NbCoRhIr (Pmmm) / r²SCAN / max. atomic-sphere spin moment m_s 1.62 μB